Ag-Cu compound Ag$_{4}$Cu (I4/m, #87), (1 1 0) face, 13.4-Å-thick slab by HSE12 → density of states within about 0.2 eV of the Fermi level 0.230 states/eV per atom
Ga$_{19}$Pb$_{2}$N$_{9}$P$_{12}$ (Cm, #8), middle dopant pair by r2SCAN-L (remark: doubtful: it includes the strain energy of another functional's geometry) → interaction energy of the pair (negative for attraction) -0.323 eV
cesium scandium cobalt bromide (Cs$_{2}$ScCoBr$_{6}$) (P$\bar{3}$m1, #164), neutral cesium vacancy defect, supercell of 30 atoms by PBEsol → theoretical widest gap near the Fermi level 1.145 eV, theoretical gap between filled and empty levels 0.000 eV
Ni-Au-Cu compound NiAu$_{6}$Cu$_{5}$ (Immm, #71), (0 0 1) face, 6.0-Å-thick slab by EAM (force field) → surface energy 1.30 J/m2